Calculated properties

* Cr2F5 (C2/c), spins alternating (001) planes: HSE03 net moment 0.00 μB per atom
* ordered PtGe0.5Si0.5 (Pmn2_1): PBEsol volume 15.5 Å³ per atom